Computed values

ordered ZrBr2.5Cl0.5 in Amm2, orthorhombic, neutral Cl vacancy defect (v_{Cl}), 32-atom cell, μi = μi(pure element) by DFT (LDA) (remark: doubtful: it includes the strain energy of another functional's geometry) => formation energy E_f 4.45 eV
Zr2TiS6 in P-3m1, neutral S vacancy (site 1 of 3), 36-atom cell, from the pure elements by DFT (LDA) (remark: doubtful: it includes the strain energy of another functional's geometry) => formation energy E_f 2.30 eV
IrSb2Zr6 in P31m, trigonal, neutral Sb vacancy defect (v_{Sb}), 27-atom cell, μi = μi(pure element) by DFT (r2SCAN) => formation energy E_f 4.57 eV
BaIr2PdGa4 in R-3m, neutral Pd vacancy, 32-atom cell, from the pure elements by DFT (r2SCAN) (remark: doubtful) => formation energy E_f 0.79 eV
At2Mn in C2/m, monoclinic, neutral Cu at an interstitial site (Cu_{i}), supercell size: 36 atoms, chemical potential limit: At-rich by BEEF-vdW (remark: doubtful) => formation energy E_f 2.03 eV
Si4Zr5 in P6_3/mcm, hexagonal, neutral Si vacancy defect (v_{Si}) (8-fold site), supercell size: 36 atoms, chemical potential limit: Si-rich by r2SCAN+D3(BJ)-ATM => formation energy E_f 1.08 eV
BaRhAl6 in P4/mmm, neutral Rh interstitial, 32-atom cell, from the pure elements by SCAN+rVV10 (remark: doubtful: it includes the strain energy of another functional's geometry) => formation energy E_f -2.06 eV
N7Nb2Ta2Ti3 in Cm, monoclinic, neutral N vacancy defect (v_{N}) (next to 3 Nb, 2 Ta and 1 Ti), 42-atom cell, μi = μi(pure element) by DFT (r2SCAN) => formation energy E_f 4.10 eV
ordered Sn0.3125Ge0.5625Si0.125 in Cm, monoclinic, neutral Ge vacancy defect (v_{Ge}) (site 7 of 9), 48-atom cell, μi = μi(pure element) by DFT (LDA) (remark: doubtful: it includes the strain energy of another functional's geometry) => formation energy E_f 2.80 eV
AlCuTi in P-6m2, hexagonal, neutral Al antisite on the Cu site (Al_{Cu}), 36-atom cell, μi = μi(pure element) by SOGGA11 (remark: doubtful: it includes the strain energy of another functional's geometry) => formation energy E_f -0.27 eV
Al6GaSb7 in R3m, rhombohedral, neutral Ga antisite on the Sb site (Ga_{Sb}) (site 2 of 7), 42-atom cell, μi = μi(pure element) by r2SCAN+rVV10 (remark: doubtful) => formation energy E_f 2.18 eV
AuCa2NNi in P4/mmm, tetragonal, neutral Au antisite on the Ni site (Au_{Ni}), 30-atom cell, μi = μi(pure element) by PET-OMat-S (machine-learned potential) => formation energy E_f 1.06 eV